At the r2SCAN+rVV10 level, Na4Sb3AsSe8 [R-3m, #166] shows an average Bader charge of Na of 0.85 e, an average Bader charge of Sb of 1.08 e, an average Bader charge of As of 0.71 e and an average Bader charge of Se of -0.92 e.
At the r2SCAN+U level, Ca2V(HPO4)2(PO4)·H2O [C2/c, #15] shows an average Bader charge of Ca of 1.67 e, an average Bader charge of V of 2.06 e, an average Bader charge of H of 0.65 e, an average Bader charge of P of 3.88 e and an average Bader charge of O of -1.51 e.
According to r2SCAN+rVV10, C18H4F10O6 [Aea2, #41] has an average Bader charge of C of 0.73 e, an average Bader charge of H of 0.12 e, an average Bader charge of O of -1.17 e and an average Bader charge of F of -0.66 e.
According to r2SCAN meta-GGA, Al2Pd3Sc [P4/mmm, #123] has an average Bader charge of Sc of 1.55 e, an average Bader charge of Pd of -1.73 e and an average Bader charge of Al of 1.81 e.
At the r2SCAN meta-GGA level, InMgBa2 [Fm-3m, #225] shows an average Bader charge of Ba of 1.02 e, an average Bader charge of Mg of -0.51 e and an average Bader charge of In of -1.54 e.
At the r2SCAN+U level, NiLi4Si2O7 [P1, #1] shows an average Bader charge of Li of 0.89 e, an average Bader charge of Ni of 1.30 e, an average Bader charge of Si of 3.30 e and an average Bader charge of O of -1.64 e.
At the r2SCAN+rVV10 level, Sn2TeSe3 [Pm] shows an average Bader charge of Sn of 1.24 e, an average Bader charge of Te of -0.40 e and an average Bader charge of Se of -0.69 e.
At the r2SCAN meta-GGA level, CoMoNb [Fddd, #70] shows an average Bader charge of Nb of 0.81 e, an average Bader charge of Mo of 0.16 e and an average Bader charge of Co of -0.97 e.
At the r2SCAN+rVV10 level, C13H14N4O3S [P-1] shows an average Bader charge of C of 0.30 e, an average Bader charge of H of 0.18 e, an average Bader charge of O of -1.34 e, an average Bader charge of N of -1.39 e and an average Bader charge of S of 3.17 e.
According to r2SCAN meta-GGA, Mg2Rh3Ga [P-3m1] has an average Bader charge of Mg of 1.60 e, an average Bader charge of Rh of -1.21 e and an average Bader charge of Ga of 0.43 e.
According to r2SCAN+U, NpGaCaCl6 [P-31c, #163] has an average Bader charge of Ca of 1.60 e, an average Bader charge of Ga of 0.80 e, an average Bader charge of Np of 2.12 e and an average Bader charge of Cl of -0.75 e.
At the r2SCAN meta-GGA level, Co3MnTi2 [P-3m1, #164] shows an average Bader charge of Ti of 1.36 e, an average Bader charge of Mn of 0.30 e and an average Bader charge of Co of -1.01 e.
At the r2SCAN+U level, Fe2GaO5B [Pbam, #55] shows an average Bader charge of Fe of 1.47 e, an average Bader charge of Ga of 2.00 e, an average Bader charge of B of 2.41 e and an average Bader charge of O of -1.47 e.
At the r2SCAN meta-GGA level, L10 NiFe shows an average Bader charge of Fe of 0.32 e and an average Bader charge of Ni of -0.32 e.
According to r2SCAN meta-GGA, AlPd6Mn [P4/mmm, #123] has an average Bader charge of Mn of 0.96 e, an average Bader charge of Pd of -0.46 e and an average Bader charge of Al of 1.77 e.
According to r2SCAN meta-GGA, GaTi2V2S8 [Imm2] has an average Bader charge of Ga of 1.33 e, an average Bader charge of Ti of 1.81 e, an average Bader charge of V of 1.48 e and an average Bader charge of S of -0.99 e.
According to r2SCAN+rVV10, HgGeSe [P21/m, #11] has an average Bader charge of Hg of 0.01 e, an average Bader charge of Ge of 0.68 e and an average Bader charge of Se of -0.69 e.
According to r2SCAN meta-GGA, SnFeMg14 [Amm2, #38] has an average Bader charge of Fe of -3.30 e and an average Bader charge of Sn of -2.76 e.
According to r2SCAN+rVV10, WSe6AtCl6 [P-1, #2] has an average Bader charge of W of 2.30 e, an average Bader charge of Se of 0.09 e, an average Bader charge of At of 0.29 e and an average Bader charge of Cl of -0.52 e.
According to r2SCAN meta-GGA, GaAuRh2 [P4/mmm, #123] has an average Bader charge of Rh of -0.27 e, an average Bader charge of Au of -0.18 e and an average Bader charge of Ga of 0.71 e.
According to r2SCAN+rVV10, AgTl3Na2Br6 [C2/m, #12] has an average Bader charge of Na of 0.87 e, an average Bader charge of Tl of 0.66 e, an average Bader charge of Ag of 0.53 e and an average Bader charge of Br of -0.71 e.
According to r2SCAN+U, CuTa2P6O21 [P21/c, #14] has an average Bader charge of Cu of 1.44 e, an average Bader charge of Ta of 3.18 e, an average Bader charge of P of 3.91 e and an average Bader charge of O of -1.49 e.
At the r2SCAN meta-GGA level, Au2LaSr [P4/mmm, #123] shows an average Bader charge of Sr of 1.36 e, an average Bader charge of La of 1.48 e and an average Bader charge of Au of -1.42 e.
According to r2SCAN+U, V2NiO6 [C2/c, #15] has an average Bader charge of Ni of 1.44 e, an average Bader charge of V of 2.32 e and an average Bader charge of O of -1.01 e.
At the r2SCAN meta-GGA level, AlFeIr2 [Fm-3m, #225] shows an average Bader charge of Ir of -1.56 e, an average Bader charge of Fe of 0.88 e and an average Bader charge of Al of 2.23 e.
According to r2SCAN meta-GGA, Ba4PdGa3 [Pmm2] has an average Bader charge of Ba of 1.07 e, an average Bader charge of Pd of -1.36 e and an average Bader charge of Ga of -0.97 e.
At the r2SCAN+rVV10 level, InRa3S4Cl [I4/mcm, #140] shows an average Bader charge of Ra of 1.55 e, an average Bader charge of In of 1.30 e, an average Bader charge of S of -1.27 e and an average Bader charge of Cl of -0.85 e.
According to r2SCAN+rVV10, NiZr2Se6 [C2/m] has an average Bader charge of Ni of 0.26 e, an average Bader charge of Zr of 1.92 e and an average Bader charge of Se of -0.68 e.
According to r2SCAN meta-GGA, Ni5MnSi [P4/mmm, #123] has an average Bader charge of Mn of 0.70 e, an average Bader charge of Ni of -0.27 e and an average Bader charge of Si of 0.67 e.
At the r2SCAN meta-GGA level, Ba4Sr3In [P4/mmm] shows an average Bader charge of Ba of 0.64 e, an average Bader charge of Sr of -0.33 e and an average Bader charge of In of -1.57 e.
At the r2SCAN meta-GGA level, PtSc2Si2 [Immm, #71] shows an average Bader charge of Sc of 1.54 e, an average Bader charge of Pt of -2.02 e and an average Bader charge of Si of -0.53 e.
At the r2SCAN meta-GGA level, Pd3Mg2Ca [P4/mmm, #123] shows an average Bader charge of Ca of 1.30 e, an average Bader charge of Mg of 1.58 e and an average Bader charge of Pd of -1.49 e.